First-principles data

At the r2SCAN level, the (001) surface of TiSe in Pnma (ending in Se over Ti) shows a tensile surface stress averaged over directions of -0.1 N/m.

According to r2SCAN, the theta-Ga2Cu(100) surface in P4/mmm (a half layer of Ga termination above Cu) has a tensile surface stress averaged over directions of 1.0 N/m.

At the r2SCAN level, the CuLi2As(10-11) surface in P63/mmc (Li termination above LiCu) shows a tensile surface stress averaged over directions of -0.1 N/m.

At the r2SCAN level, the PdHf(100) surface in Pm-3m (a half layer of Pd termination above Hf) shows a tensile surface stress averaged over directions of 1.4 N/m.